With r2SCAN shifted to the HSE06 gap, we obtain for Gd₂VO₄(PO₄) in I4̄m2, #119 an absorption threshold for vertical transitions at α = 1 μm⁻¹ of 4.86 eV, a calculated offset of the absorption onset above the band gap of 0.21 eV, an absorption threshold for vertical transitions at α = 10 μm⁻¹ of 5.24 eV, a direct-transition absorption coefficient α(589 nm) of 0.00 per μm and a limiting efficiency of a 0.5-micrometre-thick solar cell based on the direct absorption spectrum of 0.0 %. With r2SCAN+U shifted to the HSE06 gap, we obtain for FrNiVF6 in Imma an absorption threshold for vertical transitions at α = 1 μm⁻¹ of 5.27 eV, a calculated offset of the absorption onset above the band gap of 1.56 eV, an absorption threshold for vertical transitions at α = 10 μm⁻¹ of 7.07 eV, a direct-transition absorption coefficient α(589 nm) of 0.00 per μm and a limiting efficiency of a 0.5-micrometre-thick solar cell based on the direct absorption spectrum of 0.1 %. Calculations on Sr₂O(OH)₂ in P3̄m1, #164 with r2SCAN+rVV10 shifted to the HSE06 gap yield an absorption threshold for vertical transitions at α = 1 μm⁻¹ of 5.09 eV, a calculated offset of the absorption onset above the band gap of 0.02 eV, an absorption threshold for vertical transitions at α = 10 μm⁻¹ of 6.16 eV, a direct-transition absorption coefficient α(589 nm) of 0.00 per μm and a limiting efficiency of a 0.5-micrometre-thick solar cell based on the direct absorption spectrum of 0.0 %. Calculations on C13H10N2O4 in P-1 with r2SCAN+rVV10 shifted to the HSE06 gap yield an absorption threshold for vertical transitions at α = 1 μm⁻¹ of 3.31 eV, a calculated offset of the absorption onset above the band gap of 0.12 eV, an absorption threshold for vertical transitions at α = 10 μm⁻¹ of 3.64 eV, a direct-transition absorption coefficient α(589 nm) of 0.00 per μm and a limiting efficiency of a 0.5-micrometre-thick solar cell based on the direct absorption spectrum of 2.1 %. Calculations on La₂BeGa₂O₇ in P4̄2₁m, #113 with r2SCAN shifted to the HSE06 gap yield an absorption threshold for vertical transitions at α = 1 μm⁻¹ of 5.52 eV, a calculated offset of the absorption onset above the band gap of 0.02 eV, an absorption threshold for vertical transitions at α = 10 μm⁻¹ of 6.18 eV, a direct-transition absorption coefficient α(589 nm) of 0.00 per μm and a limiting efficiency of a 0.5-micrometre-thick solar cell based on the direct absorption spectrum of 0.0 %. With r2SCAN+rVV10 shifted to the HSE06 gap, we obtain for Cs₃NaHg₂Cl₈ in P3̄m1, #164 an absorption threshold for vertical transitions at α = 1 μm⁻¹ of 4.19 eV, a calculated offset of the absorption onset above the band gap of 0.01 eV, an absorption threshold for vertical transitions at α = 10 μm⁻¹ of 4.70 eV, a direct-transition absorption coefficient α(589 nm) of 0.00 per μm and a limiting efficiency of a 0.5-micrometre-thick solar cell based on the direct absorption spectrum of 0.0 %. Calculations on RbSH·H2O in Cmc21 with r2SCAN+rVV10 shifted to the HSE06 gap yield an absorption threshold for vertical transitions at α = 1 μm⁻¹ of 5.32 eV, a calculated offset of the absorption onset above the band gap of 0.45 eV, an absorption threshold for vertical transitions at α = 10 μm⁻¹ of 6.10 eV, a direct-transition absorption coefficient α(589 nm) of 0.00 per μm and a limiting efficiency of a 0.5-micrometre-thick solar cell based on the direct absorption spectrum of 0.0 %. With r2SCAN shifted to the HSE06 gap, we obtain for Na₂PbUO₆ in R3, #146 an absorption threshold for vertical transitions at α = 1 μm⁻¹ of 3.22 eV, a calculated offset of the absorption onset above the band gap of 0.30 eV, an absorption threshold for vertical transitions at α = 10 μm⁻¹ of 3.59 eV, a direct-transition absorption coefficient α(589 nm) of 0.00 per μm and a limiting efficiency of a 0.5-micrometre-thick solar cell based on the direct absorption spectrum of 2.6 %. Calculations on SbF₃ (antimony trifluoride) in R3̄, #148 with r2SCAN+rVV10 shifted to the HSE06 gap yield an absorption threshold for vertical transitions at α = 1 μm⁻¹ of 6.29 eV, a calculated offset of the absorption onset above the band gap of 0.39 eV, an absorption threshold for vertical transitions at α = 10 μm⁻¹ of 6.76 eV, a direct-transition absorption coefficient α(589 nm) of 0.00 per μm and a limiting efficiency of a 0.5-micrometre-thick solar cell based on the direct absorption spectrum of 0.0 %. Calculations on Li₄Tm₃YS₈ in R3̄m, #166 with r2SCAN shifted to the HSE06 gap (remark: 4f levels left out) yield an absorption threshold for vertical transitions at α = 1 μm⁻¹ of 3.99 eV, a calculated offset of the absorption onset above the band gap of 1.05 eV, an absorption threshold for vertical transitions at α = 10 μm⁻¹ of 4.05 eV, a direct-transition absorption coefficient α(589 nm) of 0.00 per μm and a limiting efficiency of a 0.5-micrometre-thick solar cell based on the direct absorption spectrum of 0.1 %. With r2SCAN shifted to the HSE06 gap, we obtain for K₂Hg(SO₄)₂ in R3̄m, #166 an absorption threshold for vertical transitions at α = 1 μm⁻¹ of 3.87 eV, a calculated offset of the absorption onset above the band gap of 0.56 eV, an absorption threshold for vertical transitions at α = 10 μm⁻¹ of 5.11 eV, a direct-transition absorption coefficient α(589 nm) of 0.00 per μm and a limiting efficiency of a 0.5-micrometre-thick solar cell based on the direct absorption spectrum of 0.2 %. Calculations on C₂₀H₁₈N₄O₁₅P₂V₄ in P1̄, #2 with r2SCAN+rVV10 shifted to the HSE06 gap yield an absorption threshold for vertical transitions at α = 1 μm⁻¹ of 2.78 eV, a calculated offset of the absorption onset above the band gap of 0.00 eV, an absorption threshold for vertical transitions at α = 10 μm⁻¹ of 2.78 eV, a direct-transition absorption coefficient α(589 nm) of 0.00 per μm and a limiting efficiency of a 0.5-micrometre-thick solar cell based on the direct absorption spectrum of 4.1 %. Calculations on Ca₂MgNpO₆ in P2₁/c, #14 with r2SCAN shifted to the HSE06 gap yield an absorption threshold for vertical transitions at α = 1 μm⁻¹ of 4.23 eV, a calculated offset of the absorption onset above the band gap of 0.17 eV, an absorption threshold for vertical transitions at α = 10 μm⁻¹ of 5.07 eV, a direct-transition absorption coefficient α(589 nm) of 0.00 per μm and a limiting efficiency of a 0.5-micrometre-thick solar cell based on the direct absorption spectrum of 0.0 %. With r2SCAN+rVV10 shifted to the HSE06 gap, we obtain for C₁₀H₁₂O₄ in P2₁, #4 an absorption threshold for vertical transitions at α = 1 μm⁻¹ of 6.94 eV, a calculated offset of the absorption onset above the band gap of 0.03 eV, an absorption threshold for vertical transitions at α = 10 μm⁻¹ of 7.55 eV, a direct-transition absorption coefficient α(589 nm) of 0.00 per μm and a limiting efficiency of a 0.5-micrometre-thick solar cell based on the direct absorption spectrum of 0.0 %. With r2SCAN+U+rVV10 shifted to the HSE06 gap, we obtain for K2FeCl4 in P21 an absorption threshold for vertical transitions at α = 1 μm⁻¹ of 4.02 eV, a calculated offset of the absorption onset above the band gap of 0.32 eV, an absorption threshold for vertical transitions at α = 10 μm⁻¹ of 5.63 eV, a direct-transition absorption coefficient α(589 nm) of 0.00 per μm and a limiting efficiency of a 0.5-micrometre-thick solar cell based on the direct absorption spectrum of 0.1 %. Calculations on CsZnTiOF₅ in Imma, #74 with r2SCAN shifted to the HSE06 gap yield an absorption threshold for vertical transitions at α = 1 μm⁻¹ of 4.93 eV, a calculated offset of the absorption onset above the band gap of 0.00 eV, an absorption threshold for vertical transitions at α = 10 μm⁻¹ of 5.03 eV, a direct-transition absorption coefficient α(589 nm) of 0.00 per μm and a limiting efficiency of a 0.5-micrometre-thick solar cell based on the direct absorption spectrum of 0.0 %. Calculations on C10H8N2O4 in P21 with r2SCAN+rVV10 shifted to the HSE06 gap yield an absorption threshold for vertical transitions at α = 1 μm⁻¹ of 3.69 eV, a calculated offset of the absorption onset above the band gap of 0.03 eV, an absorption threshold for vertical transitions at α = 10 μm⁻¹ of 3.82 eV, a direct-transition absorption coefficient α(589 nm) of 0.00 per μm and a limiting efficiency of a 0.5-micrometre-thick solar cell based on the direct absorption spectrum of 0.6 %. Calculations on C₄H₁₄Cl₂N₂ in P2₁/c, #14 with r2SCAN+rVV10 shifted to the HSE06 gap yield an absorption threshold for vertical transitions at α = 1 μm⁻¹ of 7.08 eV, a calculated offset of the absorption onset above the band gap of 0.25 eV, an absorption threshold for vertical transitions at α = 10 μm⁻¹ of 7.26 eV, a direct-transition absorption coefficient α(589 nm) of 0.00 per μm and a limiting efficiency of a 0.5-micrometre-thick solar cell based on the direct absorption spectrum of 0.0 %. With r2SCAN shifted to the HSE06 gap, we obtain for α-calcium silicon nitride an absorption threshold for vertical transitions at α = 1 μm⁻¹ of 4.89 eV, a calculated offset of the absorption onset above the band gap of 0.15 eV, an absorption threshold for vertical transitions at α = 10 μm⁻¹ of 5.09 eV, a direct-transition absorption coefficient α(589 nm) of 0.00 per μm and a limiting efficiency of a 0.5-micrometre-thick solar cell based on the direct absorption spectrum of 0.0 %. Calculations on NaLuSe₂ in R3̄m, #166 with r2SCAN+rVV10 shifted to the HSE06 gap yield an absorption threshold for vertical transitions at α = 1 μm⁻¹ of 3.92 eV, a calculated offset of the absorption onset above the band gap of 1.21 eV, an absorption threshold for vertical transitions at α = 10 μm⁻¹ of 3.97 eV, a direct-transition absorption coefficient α(589 nm) of 0.00 per μm and a limiting efficiency of a 0.5-micrometre-thick solar cell based on the direct absorption spectrum of 0.0 %. Calculations on ScVO2Cl2 in Pmm2 with r2SCAN+U+rVV10 shifted to the HSE06 gap yield an absorption threshold for vertical transitions at α = 1 μm⁻¹ of 2.94 eV, a calculated offset of the absorption onset above the band gap of 0.09 eV, an absorption threshold for vertical transitions at α = 10 μm⁻¹ of 5.33 eV, a direct-transition absorption coefficient α(589 nm) of 0.00 per μm and a limiting efficiency of a 0.5-micrometre-thick solar cell based on the direct absorption spectrum of 2.5 %. With r2SCAN+rVV10 shifted to the HSE06 gap, we obtain for CsCaPuBr₆ in P3̄1c, #163 an absorption threshold for vertical transitions at α = 1 μm⁻¹ of 5.52 eV, a calculated offset of the absorption onset above the band gap of 2.00 eV, an absorption threshold for vertical transitions at α = 10 μm⁻¹ of 6.17 eV, a direct-transition absorption coefficient α(589 nm) of 0.00 per μm and a limiting efficiency of a 0.5-micrometre-thick solar cell based on the direct absorption spectrum of 0.1 %. With r2SCAN shifted to the HSE06 gap, we obtain for ScOF (scandium oxyfluoride) in Pbca, #61 an absorption threshold for vertical transitions at α = 1 μm⁻¹ of 6.68 eV, a calculated offset of the absorption onset above the band gap of 0.15 eV, an absorption threshold for vertical transitions at α = 10 μm⁻¹ of 6.95 eV, a direct-transition absorption coefficient α(589 nm) of 0.00 per μm and a limiting efficiency of a 0.5-micrometre-thick solar cell based on the direct absorption spectrum of 0.0 %. With r2SCAN shifted to the HSE06 gap, we obtain for Ba₂P₂O₇ (barium diphosphate) in P1, #1 an absorption threshold for vertical transitions at α = 1 μm⁻¹ of 7.40 eV, a calculated offset of the absorption onset above the band gap of 0.18 eV, an absorption threshold for vertical transitions at α = 10 μm⁻¹ of 7.72 eV, a direct-transition absorption coefficient α(589 nm) of 0.00 per μm and a limiting efficiency of a 0.5-micrometre-thick solar cell based on the direct absorption spectrum of 0.0 %. With r2SCAN+rVV10 shifted to the HSE06 gap, we obtain for C8H16O4 in I4 an absorption threshold for vertical transitions at α = 1 μm⁻¹ of 8.67 eV, a calculated offset of the absorption onset above the band gap of 0.57 eV, an absorption threshold for vertical transitions at α = 10 μm⁻¹ of 9.02 eV, a direct-transition absorption coefficient α(589 nm) of 0.00 per μm and a limiting efficiency of a 0.5-micrometre-thick solar cell based on the direct absorption spectrum of 0.0 %. Calculations on FrReF₈ in P4/nmm, #129 with r2SCAN shifted to the HSE06 gap yield an absorption threshold for vertical transitions at α = 1 μm⁻¹ of 4.45 eV, a calculated offset of the absorption onset above the band gap of 0.76 eV, an absorption threshold for vertical transitions at α = 10 μm⁻¹ of 4.81 eV, a direct-transition absorption coefficient α(589 nm) of 0.00 per μm and a limiting efficiency of a 0.5-micrometre-thick solar cell based on the direct absorption spectrum of 0.0 %. Calculations on BaW₂O₄(PO₄)₂ in P2₁/c, #14 with r2SCAN shifted to the HSE06 gap yield an absorption threshold for vertical transitions at α = 1 μm⁻¹ of 5.39 eV, a calculated offset of the absorption onset above the band gap of 0.05 eV, an absorption threshold for vertical transitions at α = 10 μm⁻¹ of 5.76 eV, a direct-transition absorption coefficient α(589 nm) of 0.00 per μm and a limiting efficiency of a 0.5-micrometre-thick solar cell based on the direct absorption spectrum of 0.0 %. Calculations on CsLuW2O8 in P2/c with r2SCAN shifted to the HSE06 gap yield an absorption threshold for vertical transitions at α = 1 μm⁻¹ of 4.97 eV, a calculated offset of the absorption onset above the band gap of 0.02 eV, an absorption threshold for vertical transitions at α = 10 μm⁻¹ of 5.19 eV, a direct-transition absorption coefficient α(589 nm) of 0.00 per μm and a limiting efficiency of a 0.5-micrometre-thick solar cell based on the direct absorption spectrum of 0.0 %. With r2SCAN+rVV10 shifted to the HSE06 gap, we obtain for C26H38CuN4O8 in P1 an absorption threshold for vertical transitions at α = 1 μm⁻¹ of 5.04 eV, a calculated offset of the absorption onset above the band gap of 0.90 eV, an absorption threshold for vertical transitions at α = 10 μm⁻¹ of 5.21 eV, a direct-transition absorption coefficient α(589 nm) of 0.00 per μm and a limiting efficiency of a 0.5-micrometre-thick solar cell based on the direct absorption spectrum of 0.0 %. With r2SCAN+rVV10 shifted to the HSE06 gap, we obtain for C8H6N6NiZn in C2/c an absorption threshold for vertical transitions at α = 1 μm⁻¹ of 5.23 eV, a calculated offset of the absorption onset above the band gap of 0.03 eV, an absorption threshold for vertical transitions at α = 10 μm⁻¹ of 5.56 eV, a direct-transition absorption coefficient α(589 nm) of 0.00 per μm and a limiting efficiency of a 0.5-micrometre-thick solar cell based on the direct absorption spectrum of 0.0 %. With r2SCAN+rVV10 shifted to the HSE06 gap, we obtain for K₂CaThSe₄ in P2/m, #10 an absorption threshold for vertical transitions at α = 1 μm⁻¹ of 3.38 eV, a calculated offset of the absorption onset above the band gap of 0.61 eV, an absorption threshold for vertical transitions at α = 10 μm⁻¹ of 3.66 eV, a direct-transition absorption coefficient α(589 nm) of 0.00 per μm and a limiting efficiency of a 0.5-micrometre-thick solar cell based on the direct absorption spectrum of 2.3 %. With r2SCAN+rVV10 shifted to the HSE06 gap, we obtain for NaSrBr₂Cl in Cmcm, #63 an absorption threshold for vertical transitions at α = 1 μm⁻¹ of 5.83 eV, a calculated offset of the absorption onset above the band gap of 0.15 eV, an absorption threshold for vertical transitions at α = 10 μm⁻¹ of 6.45 eV, a direct-transition absorption coefficient α(589 nm) of 0.00 per μm and a limiting efficiency of a 0.5-micrometre-thick solar cell based on the direct absorption spectrum of 0.0 %.